{"compound": "FeN2 (iron dinitride)", "space_group": "Pnnm, orthorhombic", "system": "cell parameters taken from RuN2", "method": "PBEsol", "average nearest-neighbor distance ⟨dNN⟩ [Å]": 1.556, "⟨d⟩ from the Fe site to its 6 NNs [Å]": 2.071}
{"compound": "TiGeO4", "space_group": "P2/c, monoclinic", "system": "cell parameters taken from SnGeO4", "method": "r2SCAN", "average nearest-neighbor distance ⟨dNN⟩ [Å]": 1.927, "⟨d⟩ from the Ti site to its 6 NNs [Å]": 2.011}
{"compound": "HfCoNiSi3", "space_group": "R3m, rhombohedral", "system": "+1% equibiaxial strain in (0001), other strain components zero", "method": "r2SCAN", "average nearest-neighbor distance ⟨dNN⟩ [Å]": 2.360, "d_min(Co–first shell) [Å]": 2.346, "maximum first-shell Co–neighbour separation r_max [Å]": 2.559}
{"compound": "Ti3RePd2", "space_group": "P4/mmm, tetragonal", "system": "cell parameters taken from Ti3ReNi2", "method": "r2SCAN", "average nearest-neighbor distance ⟨dNN⟩ [Å]": 2.606, "⟨d⟩ from the Pd site to its 14 NNs [Å]": 2.810}
{"compound": "Mn2CoGe", "space_group": "F-43m, cubic", "system": "strained +4.5% in shear between [110] and [001]", "method": "r2SCAN", "remark": "doubtful: the run may have ended in a false, metastable or unconverged electronic or spin state", "average nearest-neighbor distance ⟨dNN⟩ [Å]": 2.504, "d_min(Co–first shell) [Å]": 2.486, "maximum first-shell Co–neighbour separation r_max [Å]": 2.682}
{"compound": "LaAuSe2", "space_group": "C2/m, monoclinic", "system": "cell parameters taken from LaAuS2", "method": "r2SCAN", "average nearest-neighbor distance ⟨dNN⟩ [Å]": 2.469, "average first-shell bond length around the Se site [Å]": 2.335}
{"compound": "Ce2N2S", "space_group": "P-3m1, trigonal", "system": "cell parameters taken from Ce2N2Se", "method": "HSE06", "average nearest-neighbor distance ⟨dNN⟩ [Å]": 2.435, "⟨d⟩ from the S site to its 12 NNs [Å]": 3.236}
{"compound": "TiV", "space_group": "Cmmm, orthorhombic", "system": "cell parameters taken from TiNb", "method": "PBEsol", "average nearest-neighbor distance ⟨dNN⟩ [Å]": 2.767, "⟨d⟩ from the V site to its 8 NNs [Å]": 2.792}